First-principles data

| crystal | symmetry | case | theory | remark | result | expt. |
|---|---|---|---|---|---|---|
| niobium chromium carbide (Nb2Cr2C3) | R-3m, rhombohedral | - | r2SCAN+rVV10 | - | incompressibility 194 GPa | - |
| nickel manganese oxide (Ni2Mn3O8) | C2/m, monoclinic | (100) slab | DFT (PBEsol) | - | ionization potential 5.34 eV | - |
| gamma-MnP4 (010) | - | no spin | r2SCAN meta-GGA | - | ionization potential 5.11 eV | - |
| intermetallic Y6MnBi2 (11-20) | P-62m, hexagonal | - | r2SCAN meta-GGA | - | surface energy σ 0.94 J/m2 | - |
| spinel CdAl2O4 | Fd-3m | - | r2SCAN+rVV10 | - | net magnetization 0.00 μB per atom | - |
| strontium iridium oxide (Sr2Ir3O8) | C2/m, monoclinic | - | r2SCAN meta-GGA | - | elongation of the equilibrium morphology 1.18; flatness of the equilibrium crystal habit 1.18; Wulff area ratio A_{hkl}/A_total for the dominant form 30 %; weighted surface energy of the Wulff shape 1.00 J/m2; formation energy ΔEf for a 5 nm crystallite -1.496 eV per atom; particle sphericity from the Wulff construction 0.92 | - |
| tungsten boride (WB4) | P63/mmc, hexagonal | - | r2SCAN meta-GGA | - | V/N 9.2 Å^3/atom | - |
| ZnZrNb2O8 | P2 | - | r2SCAN meta-GGA | - | formation energy from the elements -2.91 eV per atom | - |
| intermetallic Pa2AuZn3 | Fmmm, orthorhombic | neutral missing Zn atom, Zn-rich | r2SCAN meta-GGA | - | energy of formation 1.25 eV | - |
| pyrochlore Y2Mn2O7 | - | neutral missing O atom | r2SCAN meta-GGA | - | ΔM_tot per vacancy 2 Bohr magnetons | - |
| intermetallic LaRh | Cmcm, orthorhombic | - | r2SCAN meta-GGA | - | formation energy from the elements -0.77 eV per atom | formation enthalpy -113 kJ/mol (298 K, high temperature calorimetry) |
| niobium chromium silicide (Nb4CrSi3) | I4/mcm, tetragonal | (321) slab | r2SCAN meta-GGA | on (321), next to Nb | adsorption energy ΔE_ads of H2O dissociated into neighboring fragments, calculated with r2SCAN -2.97 eV | - |
| MgPTe3 | C2/m, monoclinic | - | r2SCAN+rVV10 | - | formation energy from the elements -0.38 eV per atom | - |
| Rb3(CO3)F | R-3c, rhombohedral | - | HSE06 hybrid DFT | - | theoretical direct gap Eg^dir 5.39 eV | - |
| strontium rhodium silicide (SrRhSi2) | Cmcm, orthorhombic | (001) slab | r2SCAN meta-GGA | - | vacuum work function 3.62 eV | - |
| intermetallic Ta2Mo (110) | I4/mmm, tetragonal | - | r2SCAN+rVV10 | - | vacuum work function 4.82 eV | - |
| Ti16Si31As | C2 | dilute As solute | r2SCAN meta-GGA | - | dopant solution energy -0.08 eV; enthalpy of solution of the dopant at saturation 0.45 eV; solute misfit volume ΔV 2.2 Å^3; vacancy–solute binding energy Eb 0.38 eV | - |
| Ta2Nb4C5 | C2/m | - | r2SCAN meta-GGA | - | formation energy from the elements -0.72 eV per atom | - |
| zinc indium tin phosphide (ZnIn2SnP4) | I-42m, tetragonal | - | derived from HSE06, and from the study of doping limits (r2SCAN, against HSE06's band edges) | - | energy difference between the n-type and p-type doping limits 0.91 eV | - |
| Hf2(CN2)N2 | P-3m1, trigonal | - | r2SCANh | - | V/N 12.2 Å^3/atom | - |
| NbNi2Ir | Pmmn | neutral Nb vacancy | r2SCAN meta-GGA | - | ΔM_tot per vacancy 0.00 Bohr magnetons | - |
| CrSi17N24 | Pm | - | r2SCAN meta-GGA | - | incompressibility 248 GPa | - |
| intermetallic Fe7Ga | Im-3m, cubic | - | r2SCAN meta-GGA | - | mean formation energy of a set of vacancies 1.70 eV | - |
| scandium palladium aluminum germanide (Sc3PdAl3Ge2) | P-62m, hexagonal | (11-21) slab | r2SCAN+rVV10 | - | surface energy σ 1.51 J/m2 | - |